With LDA+U, we obtain for LiMn$_3$S$_4$F$_2$ (P$\bar{3}$m1) a DOS within ~0.2 eV of E$_F$ of 0.218 states/eV per atom, a spin polarization near E$_F$ of 99.04 % and a max. atomic spin moment m$_s$ of 4.443 Bohr magnetons.
Calculations on MgDyAlPb$_2$ (P3m1) with GGA-PBEsol yield a crystallographic density D$_x$ of 7.700 g cm⁻³, an average nearest-neighbour interatomic distance of 2.914 Å, an a-axis lattice constant of 4.606 Å, a lattice constant c of 7.373 Å and an average of the 6 shortest interatomic distances from the Dy site of 3.161 Å.
Calculations on ZrMoS2Te2 (P-6m2) with r2SCAN+rVV10 yield a min. optical phonon freq. at Γ (imag. as negative) of 25.31 cm⁻¹.
With GGA-PBEsol, we obtain for Ti2Fe3P2 (R3m) (remark: without LO-TO splitting) an ω$_{max}$(Γ) of 373 cm⁻¹.
With r²SCAN, we obtain for lutetium sesquitelluride (Lu$_2$Te$_3$) (P2$_1$/m) a volume of 33.8 A^3/atom.
With GGA-PBEsol, we obtain for PtIn6 (P4/mmm) a min. optical phonon freq. at Γ (imag. as negative) of 16.84 cm⁻¹.
With GGA-PBEsol, we obtain for Mn$_3$Mg$_2$STe$_4$ (R3m) (remark: not the ground state) a max. atomic spin moment m$_s$ of 4.394 Bohr magnetons.
Calculations on AlRh$_2$NiC (P4/mmm) with MACE-MPA-0 (machine-learned potential) yield a polycrystalline shear modulus in the Voigt-Reuss-Hill approximation of 74.97 GPa, a Young's modulus (Voigt–Reuss–Hill average) of 201.1 GPa, a C$_{11}$ of 351.6 GPa, a C$_{12}$ of 145.5 GPa, a C$_{13}$ of 133.9 GPa and a C$_{33}$ of 372.0 GPa.
With r2SCAN+D3(BJ), we obtain for LaHAt2 (P63/mmc) a min. optical phonon freq. at Γ (imag. as negative) of 12.99 cm⁻¹.
With GGA-PBEsol, we obtain for Ta$_3$Mn$_3$Ir$_3$Al$_2$Tl (Imm2) (-2.25% biaxial strain in the (001) plane) a min. optical phonon freq. at Γ (imag. as negative) of 96.93 cm⁻¹.
With PET-MAD-S 1.6 (machine-learned potential), we obtain for Pb$_3$HgTe$_4$ (Cmmm) a polycrystalline shear modulus in the Voigt-Reuss-Hill approximation of 15.88 GPa, a Young's modulus (Voigt–Reuss–Hill average) of 42.05 GPa, a ν$_{VRH}$ of 0.324, a speed of sound (longitudinal, polycrystalline) of 2.721 km/s, a polycrystalline shear wave velocity of 1.388 km/s and a Debye temperature Θ$_D$ from the average sound velocity of 143.6 K.
Calculations on zinc-blende Si$_{0.5}$Ge$_{0.5}$ with GGA-PBEsol yield a volume of 21.5 A^3/atom.